The (010) surface of Ag2Zn2TeO6 (space group C2/m) (4.6 Å film) was studied in HSE06, where its ionization energy equals 6.07 eV. Within HSE06, the rhombohedral MgCoO₃(0001) surface (space group R-3, no. 148) (film thickness 9.0 Å) is found to have an ionization energy of 9.12 eV. A two-dimensional (2D) nanosheet of ScSb₅Se₆Te₃ was studied in HSE06 (remark: doubtful), where its ionization energy equals 5.11 eV. V substituting for Ti in a sheet of TiS2I2 (1 in 8) was studied in HSE06, where its ionization energy equals 6.43 eV. Within LDA, the orthorhombic La₂OSe₂(110) surface (space group Cmc2₁, no. 36) (film thickness 16.1 Å) is found to have an ionization energy of 5.13 eV. The (100) surface of SrMgZn2F8 (space group Cmmm) (10.1 Å film) was studied in PBEsol, where its ionization energy equals 8.34 eV. Within r2SCAN+D3(BJ), the trigonal BaIrSbO₆(11-20) surface (space group P312, no. 149) (film thickness 5.3 Å) is found to have an ionization energy of 5.59 eV. the rhombohedral Ga₃AlP₂Sb₂(11-20) surface (space group R3m, no. 160) (film thickness 4.1 Å) was studied in HSE06, where its ionization energy equals 5.74 eV. Within LDA, the orthorhombic Mg₂Cd₃Se₂Te₃(100) surface (space group Imm2, no. 44) (film thickness 8.9 Å) (remark: doubtful: the cells may differ in a second way, such as a distortion that only some of them made, so their differences needn't come from the stated change) is found to have an ionization energy of 5.63 eV. A (100) slab of BaCuSF (t ≈ 8 Å, outermost F atoms replaced with Cl) was studied in HLE17, where its ionization energy equals 5.97 eV. Within r²SCAN, the (100) surface of LaBS3 (space group P21/m) (20.1 Å film) is found to have an ionization energy of 5.76 eV. Within PBEsol, the trigonal ScAl₅N₆(10-10) surface (space group P31m, no. 157) (film thickness 4.8 Å) is found to have an ionization energy of 5.71 eV. Within r²SCAN, the tetragonal GaAl₄As₄Sb(100) surface (space group I-4m2, no. 119) (film thickness 4.1 Å) is found to have an ionization energy of 5.27 eV. the orthorhombic Pb₂CdSe₂Te(010) surface (space group Immm, no. 71) (film thickness 9.1 Å) was studied in HSE06 (remark: doubtful: this k-mesh is coarse for a metal), where its ionization energy equals 4.61 eV. Within r2SCAN+D3(BJ)-ATM, the (11-20) surface of Y3ScC2Se2 (space group P3m1) (3.7 Å film) is found to have an ionization energy of 3.74 eV. the monoclinic AuAsTe(001) surface (space group C2/m, no. 12) (film thickness 6.6 Å) was studied in HSE12 (remark: doubtful: this k-mesh is coarse for a metal), where its ionization energy equals 5.13 eV. Within PBEsol, the monoclinic Ge₂STe(110) surface (space group P2₁/m, no. 11) (film thickness 6.6 Å) is found to have an ionization energy of 5.06 eV. the orthorhombic BeZnS₂(110) surface (space group Pmn2₁, no. 31) (film thickness 9.7 Å) was studied in SCAN, where its ionization energy equals 5.81 eV. Within LDA, the tetragonal MgAg₂GeO₄(100) surface (space group I-4, no. 82) (film thickness 7.5 Å) is found to have an ionization energy of 6.43 eV. Within r²SCAN, a two-dimensional (2D) nanosheet of monoclinic NiPSe₃ (space group C2/m, no. 12) (2-layer-thick film) (remark: not the ground state) is found to have an ionization energy of 5.19 eV. Within HSE06, the orthorhombic Sr₂PdO₄(010) surface (space group Pbam, no. 55) (film thickness 4.9 Å) is found to have an ionization energy of 4.56 eV. Within HSE06+D3(BJ), a two-dimensional (2D) nanosheet of kermesite (Sb₂OS₂) (space group P-1, no. 2) (2-layer-thick film) is found to have an ionization energy of 5.77 eV. A sheet of VOCl (space group Pmmn) (2 layers) was studied in r2SCAN+rVV10, where its ionization energy equals 5.75 eV. Within LDA, the rhombohedral Cs₂Rb₂HgBi₂(11-20) surface (space group R-3m, no. 166) (film thickness 12.7 Å) is found to have an ionization energy of 2.84 eV.